TaSe3 (P21/m): calculated and measured properties

### Band gap
| source | value | notes |
|---|---|---|
| mBEEF | 0.00 eV | calculated |
| r²SCAN+D4 | 0.00 eV | calculated |
| DFT-LDA | 0.00 eV | calculated |
| OFR2 | 0.00 eV | calculated |
| HSE06+D3(BJ) | 0.00 eV | calculated |
| optB86b-vdW | 0.00 eV | calculated |
| r²SCAN+D3(BJ) | 0.00 eV | calculated |
| rev-vdW-DF2 | 0.00 eV | calculated |
| r²SCAN+rVV10 | 0.00 eV | calculated |
| expt. | 0 eV | a metal, no gap |